Simulation summary

compound; symmetry; system; method; remark; Ea for diffusion at constant cv [eV]
titanium monosilicide (TiSi); Pnma; vacancy-mediated manganese diffusion, on Ti's site, paired with a vacancy of Ti, axes b < c < a; DFT (r2SCAN); this method missed its lab check; 2.93
Ti3SiC2; P63/mmc; Sc migration by the vacancy mechanism, on Si's site, paired with a vacancy of Si; DFT (r2SCAN); this method missed its lab check; 1.10
nickel monoaluminide (NiAl); Pm-3m; vacancy-mediated tin diffusion, starting from Sn on Ni's site and a vacancy of Ni, whose lowest pair has Sn moved to Al's site; RPBE on r2SCAN geometries; "the same calculation in r2SCAN missed its lab check; an upper bound"; 1.74
IrAl; Pm-3m; vacancy-mediated nickel diffusion, on Al's site, paired with a vacancy of Al; PBEsol on r2SCAN geometries; "the same calculation in r2SCAN missed its lab check; may not be converged with the cell's size"; 3.12
MoSi2; I4/mmm; Co migration by the vacancy mechanism, on Mo's site, paired with a vacancy of Mo; RPBE on r2SCAN geometries; "the same calculation in r2SCAN missed its lab check; may not be converged with the cell's size; an upper bound; a lower path may be missing"; 5.54
Ni2Al3; P-3m1; vacancy-mediated bismuth diffusion, on Al's site, paired with a vacancy of Al; PBEsol on r2SCAN geometries; "the same calculation in r2SCAN missed its lab check; an upper bound"; 0.45
PtAl2; Fm-3m; Y migration by the vacancy mechanism, on Al's site, paired with a vacancy of Al; RPBE on r2SCAN geometries; "the same calculation in r2SCAN missed its lab check; may not be converged with the cell's size"; 0.35
titanium diboride (TiB2); P6/mmm; vacancy-mediated germanium diffusion, on Ti's site, paired with a vacancy of Ti; RPBE on r2SCAN geometries; "the same calculation in r2SCAN missed its lab check; may not be converged with the cell's size"; 3.94
ScAl; Pm-3m; Ir migration by the vacancy mechanism, on Sc's site, paired with a vacancy of Sc; optB86b-vdW on r2SCAN geometries; "the same calculation in r2SCAN missed its lab check; may not be converged with the cell's size"; 1.09
WC; P-6m2; Ga migration by the vacancy mechanism, on W's site, paired with a vacancy of W; DFT (r2SCAN); this method missed its lab check; 2.52
Ti2CN; I41/amd; vacancy-assisted diffusion of substitutional iridium on titanium sites, an ordered alloy; DFT (r2SCAN); this method missed its lab check; 3.75
vanadium(III) nitride (VN); P-6m2; vacancy-mediated cadmium diffusion, on V's site, paired with a vacancy of V; DFT (r2SCAN); "this method missed its lab check; a structure wasn't relaxed in its final electronic state"; 1.83
rhodium aluminide (RhAl); Pm-3m; vacancy-mediated gallium diffusion, on Al's site, paired with a vacancy of Al; optB86b-vdW on r2SCAN geometries; the same calculation in r2SCAN missed its lab check; 1.88
zirconium(IV) carbide (ZrC); Fm-3m; vacancy-mediated cadmium diffusion, on Zr's site, paired with a vacancy of Zr; PBEsol on r2SCAN geometries; "the same calculation in r2SCAN missed its lab check; an upper bound; a lower path may be missing"; 1.78
TaC; Fm-3m; Ir migration by the vacancy mechanism, on C's site, paired with a vacancy of C; DFT (r2SCAN); this method missed its lab check; 2.96
tantalum(III) nitride (TaN); P-62m; vacancy-mediated copper diffusion, on Ta's site, paired with a vacancy of Ta; PBEsol on r2SCAN geometries; "the same calculation in r2SCAN missed its lab check; may not be converged with the cell's size"; 4.00
TiSi2; Fddd; Ca migration by the vacancy mechanism, on Si's site, paired with a vacancy of Si, axes a < b < c; RPBE on r2SCAN geometries; the same calculation in r2SCAN missed its lab check; 0.34
tungsten silicide (WSi2); I4/mmm; vacancy-mediated hafnium diffusion, on W's site, paired with a vacancy of W; RPBE on r2SCAN geometries; "the same calculation in r2SCAN missed its lab check; may not be converged with the cell's size; an upper bound"; 6.36